Computed values

When NbMoCN (R3m) (at a pressure of 2.5 GPa) is calculated with r2SCAN meta-GGA, the ΔV/V is -0.834 %.

We ran r2SCAN meta-GGA on Mo6GaGe (Pm-3) and found that its volumetric mass density is 9.882 g/cm³, its ⟨d<sub>NN</sub>⟩ is 2.541 Å, its lattice parameter a is 4.941 Å, its mean Ge–neighbor distance (12 nearest neighbors) is 2.762 Å and its mean Ga–neighbor distance (12 nearest neighbors) is 2.763 Å.

We ran DFT (PBEsol) on BaSrCd<sub>2</sub>Zn<sub>2</sub> (P-3m1) (using the BaSrAg<sub>2</sub>Zn<sub>2</sub> cell parameters) (remark: doubtful) and found that its density of states within about 0.2 eV of the Fermi energy is 0.806 states/eV per atom.

We ran PET-OMAD-S (machine-learned potential) on LaSc<sub>2</sub>In<sub>2</sub>N<sub>5</sub> (C2/m) and found that its atomic volume is 13.0 Å³/atom.

When Zn<sub>6</sub>S<sub>5</sub>Te (Cm) is calculated with r2SCAN meta-GGA, the lowest zone-centre optic mode frequency (negative when imaginary) is 48.89 cm-1.

We ran r2SCAN meta-GGA on Co<sub>3</sub>In<sub>2</sub>Ge<sub>2</sub> (Immm) and found that its theoretical energy band gap is 0.00 eV.

We ran DFT (PBEsol) on ZrV5W2 (I4/mmm) and found that its room-temperature resistivity is 25.2 uOhm cm.

When AlNbO<sub>4</sub> (Pnc2) (+2.4% [100] uniaxial strain, lateral dimensions fixed) is calculated with HSE06 hybrid DFT, the ⟨d<sub>NN</sub>⟩ is 1.904 Å, the minimum first-shell coordination distance d<sub>min</sub> of Al is 1.873 Å and the d<sub>max</sub> from Al to its first coordination shell is 1.993 Å.